1. OH-terminated α-cristobalite SiO₂(101), 4.9 single SiOH/nm², reaction O-SiCl3* + H2O → O-SiCl2(OH)* + HCl (co-reactant's ligand exchange; following O-H* + SiCl4 → O-SiCl3* + HCl; the grafted Si is bonded to one O of the surface), surface supercell of 1.63 nm²: r2SCAN+rVV10 QTAIM (Bader) charge of the reacting Si atom at the transition state 3.17 e, QTAIM (Bader) charge of the reacting Cl atom at the transition state -0.70 e
2. amorphous Si₃N₄ with surface densities of 4.3 NH₂ and 4.3 NH per nm², reaction C2F3O2* + H2 → CF3COOH + H* at a full inhibitor layer of CF3COOH (bound by CF3COOH + NH2* → C2O2F3* + NH3; 3.4 per nm²), supercell area of 1.16 nm²: r2SCAN+rVV10 (remark: one patch of a glass that a learned potential made; the slab has a lower form) partial charge of the reacting Si atom at the transition state from Bader analysis 3.13 e
3. otherwise H-covered 4H-SiC(11-20), reaction C2H5* → H* + C2H4(g) (β-hydride elimination; the group's β H atom goes to the Si atom that bore the alkyl) at two bonded surface atoms (Si-C2H5 and C-H), 1.07 nm² cell: r2SCAN+rVV10 QTAIM (Bader) charge of the reacting Si atom at the transition state 2.80 e, QTAIM (Bader) charge of the reacting H atom at the transition state -0.41 e
4. non-crystalline HfO₂ with 6.7 surface OH groups per square nanometer, reaction O-H* + SiPh(OMe)3 → O-SiPh(OMe)2* + MeOH (SiPh(OMe)3 = trimethoxy(phenyl)silane), supercell area of 1.19 nm²: r2SCAN+rVV10 (remark: one patch of a glass that a learned potential made; the saddle covers only part of the step) partial charge of the reacting Si atom at the transition state from Bader analysis 3.23 e
5. bare NiSi(010) surface, indexed in Pnma with b as the shortest axis, reaction MoCl5 → MoCl4* + Cl* at a full inhibitor layer of (dimethylamino)trimethylsilane (bound by SiMe3(NMe2) → SiC5H14N* + ½ H2; 0.9 per nm²), supercell area of 1.13 nm²: r2SCAN+rVV10 (remark: an unconfirmed saddle; the slab has a lower form) partial charge of the reacting Si atom at the transition state from Bader analysis 0.53 e, partial charge of the reacting Mo atom at the transition state from Bader analysis 1.35 e, partial charge of the reacting Cl atom at the transition state from Bader analysis -0.58 e
6. bare Mo(110), reaction C3H9Si* + H2 → C3H10Si + H* at a full inhibitor layer of chlorotrimethylsilane (bound by SiMe3Cl → SiC3H9* + Cl*; 2.0 per nm²), 1.54 nm² cell: r2SCAN+rVV10 (remark: the saddle covers only an earlier part of the step) partial charge of the reacting Si atom at the transition state from Bader analysis 1.81 e
7. pristine Ir(111) surface, reaction SiH2Cl* → SiH2* + Cl* (further dissociation; following SiH2Cl2 → SiH2Cl* + Cl*; the grafted Si is bonded to two Ir of the surface), surface supercell of 1.02 nm²: r2SCAN+rVV10 (remark: a ligand had already left the adsorbed group, unlike in the equation; the starting fragment isn't quite the equation's) QTAIM (Bader) charge of the reacting Si atom at the transition state 2.11 e, QTAIM (Bader) charge of the reacting Cl atom at the transition state -0.51 e
8. clean copper (111) surface, reaction Si(nPr)Cl3 → SiC3H7Cl2* + Cl* (Si(nPr)Cl3 = trichloro(propyl)silane), supercell area of 0.88 nm²: r2SCAN+rVV10 partial charge of the reacting Si atom at the transition state from Bader analysis 2.65 e, partial charge of the reacting Cl atom at the transition state from Bader analysis -0.72 e